Calculated properties

compound; space group; theory; remark; mixing energy relative to Sc5Bi4Te and Sc5Sb4Te in the I4/m structure [meV per atom]
BiSc5Sb3Te; No. 8; GAM; doubtful: it includes the strain energy of another functional's geometry; 1.716